Crystal, Space group, Case, Functional, Remark, Result
MnNiN2, I-42d, "(110) surface, 9.0 Å film", DFT-HSE06, -, workfunction 5.04 eV
Cu4CoSnSiS7, #1, -, MS1, not the ground state, max. atomic spin moment ms 2.360 μ_B
MgCe6Sn intermetallic, #123, -, PET-OMat-S (machine-learned potential), -, bulk modulus K 35 GPa
rubidium cadmium nickel fluoride Rb2CdNiF6, #225, -, DFT-r2SCAN, not the ground state, cell length a 8.462 angstrom